* gaseous WO2(OH), name: hydroxodioxotungsten: binary-encounter-Bethe (BEB) theory on G0W0 levels//ωB97X-D3(BJ) (remark: not checked against measurements) total electron ionization cross section at 10 eV 0.0223 Å², total electron ionization cross section at 12 eV 0.190 Å², total electron ionization cross section at 15 eV 1.06 Å², total electron ionization cross section at 20 eV 3.12 Å², total electron ionization cross section at 30 eV 6.01 Å², total electron ionization cross section at 50 eV 8.66 Å²
* gaseous Ir(NH2)2, name: diamidoiridium: binary-encounter-Bethe (BEB) theory on Hartree-Fock orbitals with an ωB97M-V threshold (remark: not checked against measurements) total electron ionization cross section at 10 eV 0.213 Å², total electron ionization cross section at 12 eV 0.851 Å²
* gaseous SnEtCl, name: chloro(ethyl)tin: binary-encounter-Bethe (BEB) theory on G0W0 levels//ωB97X-D3(BJ) (remark: not checked against measurements) total electron ionization cross section at 10 eV 0.340 Å², total electron ionization cross section at 12 eV 1.08 Å², total electron ionization cross section at 15 eV 3.10 Å², total electron ionization cross section at 20 eV 6.64 Å², total electron ionization cross section at 30 eV 11.1 Å², total electron ionization cross section at 50 eV 14.1 Å²
* gaseous AlMe(NMe2)2, name: bis(dimethylamido)(methyl)aluminium: binary-encounter-Bethe (BEB) theory on G0W0 levels//ωB97X-D3(BJ) (remark: not checked against measurements) total electron ionization cross section at 10 eV 0.558 Å², total electron ionization cross section at 12 eV 1.45 Å², total electron ionization cross section at 15 eV 3.74 Å², total electron ionization cross section at 20 eV 9.12 Å², total electron ionization cross section at 30 eV 16.8 Å², total electron ionization cross section at 50 eV 22.8 Å²
* gaseous MgF(NH2), name: amidofluoromagnesium: binary-encounter-Bethe (BEB) theory on G0W0 levels//ωB97X-D3(BJ) (remark: not checked against measurements) total electron ionization cross section at 10 eV 0.0982 Å², total electron ionization cross section at 12 eV 0.391 Å², total electron ionization cross section at 15 eV 1.05 Å², total electron ionization cross section at 20 eV 2.52 Å², total electron ionization cross section at 30 eV 4.48 Å², total electron ionization cross section at 50 eV 6.17 Å²
* gaseous SiF(NH2)2, name: diamidofluorosilicon: binary-encounter-Bethe (BEB) theory on G0W0 levels//ωB97X-D3(BJ) (remark: not checked against measurements) total electron ionization cross section at 10 eV 0.197 Å², total electron ionization cross section at 12 eV 0.620 Å², total electron ionization cross section at 15 eV 1.46 Å², total electron ionization cross section at 20 eV 3.29 Å², total electron ionization cross section at 30 eV 6.21 Å², total electron ionization cross section at 50 eV 8.83 Å²
* gaseous Te(OMe), name: methoxotellurium: binary-encounter-Bethe (BEB) theory on G0W0 levels//ωB97X-D3(BJ) (remark: not checked against measurements) total electron ionization cross section at 10 eV 0.590 Å², total electron ionization cross section at 12 eV 1.41 Å², total electron ionization cross section at 15 eV 2.77 Å², total electron ionization cross section at 20 eV 4.96 Å², total electron ionization cross section at 30 eV 7.89 Å², total electron ionization cross section at 50 eV 9.94 Å²
* gaseous FeH2(CO), name: carbonyldihydridoiron: binary-encounter-Bethe (BEB) theory on Hartree-Fock orbitals with an ωB97M-V threshold (remark: not checked against measurements; a ground state's spin is unsure) total electron ionization cross section at 10 eV 0.0764 Å²
* gaseous TiFCl, name: chlorofluorotitanium: binary-encounter-Bethe (BEB) theory on G0W0 levels//ωB97X-D3(BJ) (remark: not checked against measurements) total electron ionization cross section at 10 eV 0.144 Å², total electron ionization cross section at 12 eV 0.379 Å², total electron ionization cross section at 15 eV 1.47 Å², total electron ionization cross section at 20 eV 3.43 Å², total electron ionization cross section at 30 eV 5.93 Å², total electron ionization cross section at 50 eV 7.96 Å²
* gaseous POI2, name: diiodooxophosphorus: binary-encounter-Bethe (BEB) theory on G0W0 levels//ωB97X-D3(BJ) (remark: not checked against measurements) total electron ionization cross section at 10 eV 0.0687 Å², total electron ionization cross section at 12 eV 1.23 Å², total electron ionization cross section at 15 eV 3.71 Å², total electron ionization cross section at 20 eV 7.40 Å², total electron ionization cross section at 30 eV 11.9 Å², total electron ionization cross section at 50 eV 14.9 Å²
* gaseous GaH2I, name: dihydridoiodogallium: binary-encounter-Bethe (BEB) theory on G0W0 levels//ωB97X-D3(BJ) (remark: not checked against measurements) total electron ionization cross section at 10 eV 0.0488 Å², total electron ionization cross section at 12 eV 0.950 Å², total electron ionization cross section at 15 eV 2.72 Å², total electron ionization cross section at 20 eV 5.12 Å², total electron ionization cross section at 30 eV 7.87 Å², total electron ionization cross section at 50 eV 9.50 Å²
* gaseous BI2, name: boron diiodide: binary-encounter-Bethe (BEB) theory on G0W0 levels//ωB97X-D3(BJ) (remark: not checked against measurements) total electron ionization cross section at 10 eV 0.265 Å², total electron ionization cross section at 12 eV 1.46 Å², total electron ionization cross section at 15 eV 3.97 Å², total electron ionization cross section at 20 eV 7.33 Å², total electron ionization cross section at 30 eV 11.1 Å², total electron ionization cross section at 50 eV 13.0 Å²
* gaseous SnMeBr2, name: dibromo(methyl)tin: binary-encounter-Bethe (BEB) theory on G0W0 levels//ωB97X-D3(BJ) (remark: not checked against measurements) total electron ionization cross section at 10 eV 0.168 Å², total electron ionization cross section at 12 eV 1.21 Å², total electron ionization cross section at 15 eV 3.94 Å², total electron ionization cross section at 20 eV 8.13 Å², total electron ionization cross section at 30 eV 13.1 Å², total electron ionization cross section at 50 eV 16.1 Å²
* gaseous BMe2(CH2SiMe3), name: dimethyl(trimethylsilylmethyl)borane: binary-encounter-Bethe (BEB) theory on Hartree-Fock orbitals with an ωB97M-V threshold (remark: not checked against measurements) total electron ionization cross section at 10 eV 0.0159 Å², total electron ionization cross section at 12 eV 0.404 Å², total electron ionization cross section at 15 eV 2.12 Å², total electron ionization cross section at 20 eV 7.43 Å², total electron ionization cross section at 30 eV 15.0 Å², total electron ionization cross section at 50 eV 21.1 Å²
* gaseous MoClBr, name: bromochloromolybdenum: binary-encounter-Bethe (BEB) theory on G0W0 levels//ωB97X-D3(BJ) (remark: not checked against measurements) total electron ionization cross section at 10 eV 0.188 Å², total electron ionization cross section at 12 eV 0.984 Å², total electron ionization cross section at 15 eV 3.42 Å², total electron ionization cross section at 20 eV 6.83 Å², total electron ionization cross section at 30 eV 10.8 Å², total electron ionization cross section at 50 eV 13.4 Å²
* gaseous BMe2I, name: iododimethylborane: binary-encounter-Bethe (BEB) theory on G0W0 levels//ωB97X-D3(BJ) (remark: not checked against measurements) total electron ionization cross section at 10 eV 0.124 Å², total electron ionization cross section at 12 eV 1.09 Å², total electron ionization cross section at 15 eV 2.89 Å², total electron ionization cross section at 20 eV 6.34 Å², total electron ionization cross section at 30 eV 10.7 Å², total electron ionization cross section at 50 eV 13.7 Å²
* gaseous HfS2, name: hafnium disulfide: binary-encounter-Bethe (BEB) theory on G0W0 levels//ωB97X-D3(BJ) (remark: not checked against measurements) total electron ionization cross section at 10 eV 0.706 Å², total electron ionization cross section at 12 eV 2.98 Å², total electron ionization cross section at 15 eV 6.03 Å², total electron ionization cross section at 20 eV 9.54 Å², total electron ionization cross section at 30 eV 13.4 Å², total electron ionization cross section at 50 eV 15.1 Å²
* gaseous RuI(CO)2, name: dicarbonyliodoruthenium: binary-encounter-Bethe (BEB) theory on G0W0 levels//ωB97X-D3(BJ) (remark: not checked against measurements) total electron ionization cross section at 10 eV 0.408 Å², total electron ionization cross section at 12 eV 1.87 Å², total electron ionization cross section at 15 eV 4.15 Å², total electron ionization cross section at 20 eV 7.56 Å², total electron ionization cross section at 30 eV 12.5 Å², total electron ionization cross section at 50 eV 16.3 Å²
* gaseous CH2I2, name: diiodomethane: binary-encounter-Bethe (BEB) theory on G0W0 levels//ωB97X-D3(BJ) (remark: not checked against measurements) total electron ionization cross section at 10 eV 0.135 Å², total electron ionization cross section at 12 eV 1.72 Å², total electron ionization cross section at 15 eV 4.17 Å², total electron ionization cross section at 20 eV 7.57 Å², total electron ionization cross section at 30 eV 11.6 Å², total electron ionization cross section at 50 eV 13.8 Å²
* gaseous ZnMe(NSi2H6), name: (disilylamido)(methyl)zinc: binary-encounter-Bethe (BEB) theory on G0W0 levels//ωB97X-D3(BJ) (remark: not checked against measurements) total electron ionization cross section at 10 eV 0.0437 Å², total electron ionization cross section at 12 eV 0.497 Å², total electron ionization cross section at 15 eV 2.52 Å², total electron ionization cross section at 20 eV 6.36 Å², total electron ionization cross section at 30 eV 11.6 Å², total electron ionization cross section at 50 eV 15.5 Å²
* gaseous TeH(SiMe3), name: hydrido(trimethylsilyl)tellurium: binary-encounter-Bethe (BEB) theory on G0W0 levels//ωB97X-D3(BJ) (remark: not checked against measurements) total electron ionization cross section at 10 eV 0.751 Å², total electron ionization cross section at 12 eV 1.98 Å², total electron ionization cross section at 15 eV 4.51 Å², total electron ionization cross section at 20 eV 9.29 Å², total electron ionization cross section at 30 eV 15.3 Å², total electron ionization cross section at 50 eV 19.2 Å²
* gaseous Ti(SMe)4, name: tetrakis(methanethiolato)titanium: binary-encounter-Bethe (BEB) theory on G0W0 levels//ωB97X-D3(BJ) (remark: not checked against measurements) total electron ionization cross section at 10 eV 0.686 Å², total electron ionization cross section at 12 eV 3.28 Å², total electron ionization cross section at 15 eV 7.65 Å², total electron ionization cross section at 20 eV 15.5 Å², total electron ionization cross section at 30 eV 25.7 Å², total electron ionization cross section at 50 eV 32.8 Å²
* gaseous ScCl2(NEt2), name: dichloro(diethylamido)scandium: binary-encounter-Bethe (BEB) theory on Hartree-Fock orbitals with an ωB97M-V threshold (remark: not checked against measurements) total electron ionization cross section at 10 eV 0.292 Å², total electron ionization cross section at 12 eV 0.648 Å², total electron ionization cross section at 15 eV 2.87 Å², total electron ionization cross section at 20 eV 7.71 Å², total electron ionization cross section at 30 eV 14.7 Å², total electron ionization cross section at 50 eV 20.5 Å²
* gaseous NiCl2(NCMe), name: (acetonitrile)dichloronickel: binary-encounter-Bethe (BEB) theory on G0W0 levels//ωB97X-D3(BJ) (remark: not checked against measurements) total electron ionization cross section at 10 eV 0.000437 Å², total electron ionization cross section at 12 eV 0.654 Å², total electron ionization cross section at 15 eV 2.50 Å², total electron ionization cross section at 20 eV 5.68 Å², total electron ionization cross section at 30 eV 10.5 Å², total electron ionization cross section at 50 eV 14.8 Å²
* gaseous MoCl5(thf), name: pentachloro(tetrahydrofuran)molybdenum: binary-encounter-Bethe (BEB) theory on G0W0 levels//ωB97X-D3(BJ) (remark: not checked against measurements) total electron ionization cross section at 10 eV 0.0652 Å², total electron ionization cross section at 12 eV 1.17 Å², total electron ionization cross section at 15 eV 5.47 Å², total electron ionization cross section at 20 eV 13.7 Å², total electron ionization cross section at 30 eV 24.9 Å², total electron ionization cross section at 50 eV 33.7 Å²
* gaseous ZrH(NHMe)3, name: hydridotris(methylamido)zirconium: binary-encounter-Bethe (BEB) theory on Hartree-Fock orbitals with an ωB97M-V threshold (remark: not checked against measurements) total electron ionization cross section at 10 eV 0.485 Å², total electron ionization cross section at 12 eV 1.68 Å², total electron ionization cross section at 15 eV 3.75 Å²
* gaseous MoO2S, name: dioxosulfidomolybdenum: binary-encounter-Bethe (BEB) theory on G0W0 levels//ωB97X-D3(BJ) (remark: not checked against measurements) total electron ionization cross section at 10 eV 0.0189 Å², total electron ionization cross section at 12 eV 0.595 Å², total electron ionization cross section at 15 eV 2.05 Å², total electron ionization cross section at 20 eV 4.69 Å², total electron ionization cross section at 30 eV 8.16 Å², total electron ionization cross section at 50 eV 10.9 Å²
* gaseous WO2(OMe), name: methoxodioxotungsten: binary-encounter-Bethe (BEB) theory on G0W0 levels//ωB97X-D3(BJ) (remark: not checked against measurements) total electron ionization cross section at 10 eV 0.0476 Å², total electron ionization cross section at 12 eV 0.269 Å², total electron ionization cross section at 15 eV 1.45 Å², total electron ionization cross section at 20 eV 3.99 Å², total electron ionization cross section at 30 eV 7.75 Å², total electron ionization cross section at 50 eV 11.2 Å²
* gaseous MgCp(SiMe3), name: (cyclopentadienyl)(trimethylsilyl)magnesium: binary-encounter-Bethe (BEB) theory on G0W0 levels//ωB97X-D3(BJ) (remark: not checked against measurements) total electron ionization cross section at 10 eV 1.05 Å², total electron ionization cross section at 12 eV 2.81 Å², total electron ionization cross section at 15 eV 6.25 Å², total electron ionization cross section at 20 eV 13.0 Å², total electron ionization cross section at 30 eV 22.0 Å², total electron ionization cross section at 50 eV 28.3 Å²
* gaseous TaOF2, name: difluorooxotantalum: binary-encounter-Bethe (BEB) theory on G0W0 levels//ωB97X-D3(BJ) (remark: not checked against measurements) total electron ionization cross section at 10 eV 0.0462 Å², total electron ionization cross section at 12 eV 0.210 Å², total electron ionization cross section at 15 eV 0.765 Å², total electron ionization cross section at 20 eV 2.28 Å², total electron ionization cross section at 30 eV 4.69 Å², total electron ionization cross section at 50 eV 6.99 Å²
* gaseous Ga(OEt)2, name: diethoxogallium: binary-encounter-Bethe (BEB) theory on G0W0 levels//ωB97X-D3(BJ) (remark: not checked against measurements) total electron ionization cross section at 10 eV 0.148 Å², total electron ionization cross section at 12 eV 0.758 Å², total electron ionization cross section at 15 eV 2.41 Å², total electron ionization cross section at 20 eV 6.29 Å², total electron ionization cross section at 30 eV 12.0 Å², total electron ionization cross section at 50 eV 17.1 Å²
* gaseous ReCl4, name: rhenium tetrachloride: binary-encounter-Bethe (BEB) theory on G0W0 levels//ωB97X-D3(BJ) (remark: not checked against measurements) total electron ionization cross section at 10 eV 0.126 Å², total electron ionization cross section at 12 eV 0.553 Å², total electron ionization cross section at 15 eV 2.76 Å², total electron ionization cross section at 20 eV 7.54 Å², total electron ionization cross section at 30 eV 13.6 Å², total electron ionization cross section at 50 eV 18.1 Å²